Calculated properties

formula	symmetry	theory	result
orthorhombic Sc4GeCSb	Cmcm, orthorhombic	r²SCAN	interband ε2 (0.5 eV) 19; interband ε2 (0.75 eV) 19; interband ε2 (1 eV) 21; interband ε2 (1.25 eV) 14; interband ε2 (1.5 eV) 13; interband ε2 (2 eV) 15
tetragonal NiRhAs	P4/nmm, tetragonal	r²SCAN	interband ε2 (3 eV) 16; interband ε2 (5 eV) 7.4